With DFT-PBEsol, we obtain for ordered Sn<sub>0.25</sub>Ge<sub>0.5</sub>Si<sub>0.25</sub>O<sub>2</sub> [Immm] a bulk modulus of 231 GPa.
Calculations on LaPdGa3 [I-4m2] with PET-MAD-S 1.6 (machine-learned potential) yield a volume of 19 Å³/atom.